First-principles data

[DFT-r2SCAN] Ti4CuSnC2 [P-6m2]: total magnetic moment per atom = 0.1 μB per atom